DFT results

compound & symmetry & case & functional & formation energy [eV atom⁻¹] \\
\hline
rhombohedral Pd2Ta5Mo2N6 & R3m, #160 & no spin & r2SCAN+rVV10 & -0.90 \\
orthorhombic Na6Ba2SrTe6 & Pnma, #62 & - & r2SCAN+rVV10 & -1.35 \\
tetragonal K3SiF7 & P4/mbm, #127 & - & r2SCAN & -3.33 \\
monoclinic Cr8Ni3Al & C2/m, #12 & - & r2SCAN & -0.05 \\